DFT results

We ran HSE06 on an O vacancy with 2 N in place of 2 O beside it near the interface of amorphous SiO$_2$ on amorphous InGaZnO$_4$ (1.2 Å into the a-InGaZnO$_4$ from interface 2) (remark: one site in one model; includes a wider rearrangement of the stack; a lower structure may be missing; not checked against measurements) and found that its ΔE of passivation exchanging atoms with molecular N$_2$ and O$_2$ (negative means exothermic), E$_F$ = midgap of amorphous InGaZnO$_4$ is 7.63 eV.